Q: What does LAK on r2SCAN geometries give for an O atom (bonded to 2 In, 1 Ga and 1 Zn; 2.58 Å from the defect) at an O vacancy (charge +2; the missing O was bonded to 2 Ga and 1 Zn; nearest metals Ga at 2.1 Å, Zn at 2.2 Å, Ga at 2.6 Å, Zn at 3.0 Å and In at 3.2 Å) in InGaZnO4 (amorphous) (remark: such values missed their lab check; a learned potential made the glass)?
A: The NQCC C_Q for ¹⁷O is -2.86 MHz.

Task: estimate the HSE06 on r2SCAN geometries result for an O atom (bonded to 4 Zn at 1.92 to 2.03 Å) in amorphous In-Ga-Zn oxide (In:Ga:Zn = 1:1:4) (defect-free, quenched sample 4) (remark: such values missed their lab check; a learned potential made the glass).
Answer: NQCC C_Q for ¹⁷O 1.63 MHz

Task: estimate the HSE06 on r2SCAN geometries result for an O atom (neighbours Ga at 1.94 Å (which has 4 O), Ga at 1.94 Å (4 O), Zn at 2.11 Å (4 O), In at 2.24 Å (5 O); 3.72 Å from the defect) at an O vacancy (charge +2; the missing O was bonded to 2 In, 1 Ga and 1 Zn; nearest metals Ga at 2.1 Å, In at 2.3 Å, Zn at 2.5 Å, In at 2.7 Å and Ga at 3.6 Å) in amorphous 1:3:2 indium-gallium-zinc oxide (remark: such values missed their lab check; a learned potential made the glass; includes a lasting rearrangement of the glass).
Answer: NQCC C_Q for ¹⁷O -2.46 MHz and η (EFG) 0.54

Task: estimate the r2SCAN meta-GGA result for an O atom (bonded to 3 Ga; 3.15 Å from the defect) at an O vacancy (charge +2; the missing O was bonded to 3 Ga; nearest metals Ga at 2.6 Å, Ga at 2.8 Å, Ga at 2.8 Å, Ga at 3.0 Å and Ga at 3.2 Å) in Ga2O3 (amorphous) (remark: such values missed their lab check; a learned potential made the glass).
Answer: NQCC C_Q for ¹⁷O 5.84 MHz and η (EFG) 0.13

Task: estimate the HSE06 on r2SCAN geometries result for an O atom (bonded to 2 In and 1 Ga; 2.64 Å from the defect) at an O vacancy holding one H (charge +1; as H on metal; the missing O was bonded to 2 Ga and 1 Zn; nearest metals Ga at 1.9 Å, Zn at 1.9 Å, Ga at 2.4 Å, Ga at 2.4 Å and Ga at 3.4 Å) in amorphous 2:1:1 indium-gallium-zinc oxide (remark: such values missed their lab check; a learned potential made the glass).
Answer: NQCC C_Q for ¹⁷O 3.20 MHz

Q: What does r2SCAN meta-GGA give for an O atom (bonded to 3 Ga; 3.42 Å from the defect) (the lower in coupling of 2 such) at an O vacancy holding one H (charge +1; as H on metal; the missing O was bonded to 2 Ga and 1 Zn; nearest metals Ga at 1.9 Å, Ga at 2.0 Å, Ga at 3.2 Å, Ga at 3.3 Å and Zn at 3.5 Å) in a-GaZnO (Ga:Zn = 5:1) (remark: such values missed their lab check; a learned potential made the glass)?
A: The NQCC C_Q for ¹⁷O is 5.41 MHz and the η (EFG) is 0.32.

Q: What does r2SCAN meta-GGA give for an O atom (bonded to 3 In; 1.68 Å from the defect) at interstitial H (charge +1; as a hydroxyl; nearest metals In at 2.5 Å, In at 2.6 Å, In at 2.7 Å, In at 2.7 Å and In at 3.0 Å) in amorphous In-Ga-Zn oxide (In:Ga:Zn = 5:1:3) (remark: such values missed their lab check; a learned potential made the glass)?
A: The NQCC C_Q for ¹⁷O is -4.03 MHz and the η (EFG) is 0.59.

Q: What does r2SCAN meta-GGA give for an O atom (bonded to 1 In, 1 Ga and 1 Zn; 3.48 Å from the defect) at interstitial H (charge -1; as a hydroxyl; nearest metals Zn at 2.5 Å, Ga at 2.5 Å, In at 2.8 Å, Zn at 2.8 Å and In at 3.0 Å) in amorphous 2:2:1 indium-gallium-zinc oxide (remark: such values missed their lab check; a learned potential made the glass; metals trap two of the electrons, and in HSE06 such forms are almost never as stable as charge +1)?
A: The NQCC C_Q for ¹⁷O is 5.36 MHz and the η (EFG) is 0.62.

Q: What does r2SCAN with semicore states give for an O atom (bonded to 2 In and 1 Ga at 1.85 to 2.45 Å) in amorphous 3:1:2 indium-gallium-zinc oxide (defect-free, melt-quenched sample 2) (remark: such values missed their lab check; a learned potential made the glass)?
A: The NQCC C_Q for ¹⁷O is -3.13 MHz.

Task: estimate the HSE06 on r2SCAN geometries result for an O atom (bonded to 4 Zn; 3.24 Å from the defect) at an O vacancy holding one H (charge +1; as H on metal; the missing O was bonded to 2 In and 1 Zn; nearest metals Zn at 1.8 Å, In at 2.1 Å, Zn at 2.7 Å, In at 2.7 Å and Zn at 2.9 Å) in a-InZnO (In:Zn = 1:3) (remark: such values missed their lab check; a learned potential made the glass; includes a lasting rearrangement of the glass).
Answer: NQCC C_Q for ¹⁷O -2.58 MHz

Q: What does LAK on r2SCAN geometries give for an O atom (bonded to 3 In and 1 Ga; to 2 In and 1 Ga without the defect; 2.85 Å from the defect) at an O vacancy (charge 0; the missing O was bonded to 1 In, 1 Ga and 1 Zn; nearest metals In at 1.4 Å, Zn at 1.9 Å, Zn at 2.7 Å, Ga at 3.1 Å and In at 3.4 Å) in amorphous 4:2:3 indium-gallium-zinc oxide (remark: such values missed their lab check; a learned potential made the glass)?
A: The NQCC C_Q for ¹⁷O is -2.74 MHz.

Task: estimate the r2SCAN meta-GGA result for an O atom (bonded to 3 In at 2.08 to 2.10 Å) in a-InGaO (In:Ga = 2:1) (defect-free, melt-quenched sample 1) (remark: such values missed their lab check; a learned potential made the glass).
Answer: NQCC C_Q for ¹⁷O 5.03 MHz and η (EFG) 0.23

Q: What does HSE06 on r2SCAN geometries give for an O atom (bonded to 1 In and 2 Ga; 2.84 Å from the defect) at an O vacancy (charge 0; the missing O was bonded to 2 In and 1 Ga; nearest metals Ga at 1.6 Å, In at 2.0 Å, In at 2.2 Å, Ga at 3.0 Å and In at 3.5 Å) in a-InGaO (In:Ga = 3:1) (remark: such values missed their lab check; a learned potential made the glass)?
A: The NQCC C_Q for ¹⁷O is 6.60 MHz.

Q: What does LAK on r2SCAN geometries give for an O atom (bonded to 3 Ga; 2.90 Å from the defect) at an O vacancy (charge +2; the missing O was bonded to 1 In and 2 Ga; nearest metals Ga at 2.0 Å, In at 2.4 Å, Ga at 2.5 Å, Ga at 3.4 Å and Ga at 3.7 Å) in a-InGaO (In:Ga = 1:5) (remark: such values missed their lab check; a learned potential made the glass; the structure isn't a minimum in HSE06; includes a lasting rearrangement of the glass)?
A: The NQCC C_Q for ¹⁷O is 5.12 MHz.